With optPBE-vdW, we obtain for a neutral Cd monovacancy (V_{Cd}) (site 3 of 4) in Mg2Cd4SeTe5 (space group Pmm2) (24-atom cell, chemical potentials of the pure elements) (remark: doubtful: it includes the strain energy of another functional's geometry) a defect formation enthalpy ΔHf of 2.75 eV.
Calculations on LaPdGeN(100) (space group P4/nmm) (7.9 Å slab) with LDA (remark: doubtful: it includes the strain energy of another functional's geometry) yield a surface energy per unit area of 1.23 J/m^2.
With optB88-vdW, we obtain for the (010) surface of Al2AsSb (space group R-3m) (5.7 Å film) (remark: doubtful: it includes the strain energy of another functional's geometry) a surface energy per unit area of 0.85 J/m^2.
Calculations on Y5ScP2As3Sb (space group Cm) with r²SCAN+SOC yield a density of states within about 0.4 eV of the Fermi energy of 0.101 states/eV per atom.
With SCAN+rVV10, we obtain for Be3ZnSeTe3 (space group Pmm2) a V/N of 22.2 A^3/atom.
Calculations on a Mo dopant on a Ti site (Mo_{Ti}) in half-Heusler TiPtGe (substituted fraction x = 1/8) with r2SCAN yield a unit-cell parameter a of 5.957 Å, a mean dopant–neighbour distance over the 4 closest atoms of 2.591 Å and a ΔV_atom/V_atom of 0.498 %.
With r2SCAN, we obtain for InGa2Al3As6 (space group Pmm2) a unit-cell parameter a of 4.059 Å, a cell length b of 12.19 Å and a lattice parameter c of 5.748 Å.
Calculations on the (100) surface of Zn2SnSiAs4 (space group I-42m) (5.7 Å film) with HISS yield an electron affinity of 4.93 eV.